First-principles data

adsorbate-free W (110) facet, surface W atom (bonded to 10 W, and to O and C of the adsorbate; level with the adsorbate-free surface's top heavy atom; one of 3 alike) beside the adsorbed product of the step Mo(CO)6 → Mo(CO)5* + CO*, adsorbed at an areal density of 0.88/nm² by RPBE ΔSCF on r2SCAN+rVV10 geometries (remark: its lab check passed, but had no case like this; the product may have lower forms) → core-level W 4f7/2 binding energy (from the Fermi level, calibrated to one measured line) 31.43 eV, core-level W 4f7/2 binding-energy shift (relative to the substrate's own line) 0.04 eV